Computed values

Within r2SCAN+rVV10, the (11-20) surface of InGaAlAs3 (P3m1) (6.2 Å film) (remark: doubtful: it includes the strain energy of another functional's geometry) is found to have a surface energy of 0.8 J/m².